Simulation summary

HSE06 gives orthorhombic Al<sub>2</sub>Ga<sub>3</sub>Hf<sub>3</sub> in #47 an electronic DOS in a window of about ±0.2 eV centered on the Fermi energy of 0.356 states/eV per atom, a G<sub>Hill</sub> of 76.64 GPa, a modulus of elasticity (Hill average) of 186.9 GPa, a Poisson's ratio ν<sub>H</sub> in the Hill approximation of 0.220, an aggregate compressional wave velocity V<sub>P</sub> of 4.792 km s⁻¹ and a transverse sound velocity v<sub>t</sub> of the polycrystalline aggregate of 2.872 km s⁻¹.

HISS predicts that tetragonal Au<sub>4</sub>CoRu<sub>4</sub> in #139 has a net spin moment of 1.20 μ_B/atom.

PET-OMat-S (machine-learned potential) predicts that monoclinic Zn<sub>2</sub>Cd<sub>3</sub>MgSe<sub>6</sub> in #8 (-1.5% isotropic strain within the (001) plane) has a strain energy of 2.721 meV per atom and an average in-plane stress (σ<sub>xx</sub> + σ<sub>yy</sub>)/2 (tensile > 0) of -1.069 GPa.

PBEsol gives trigonal Be<sub>7</sub>HgS<sub>5</sub>Se<sub>3</sub> in #156 a theoretical E<sub>g</sub> of 1.16 eV.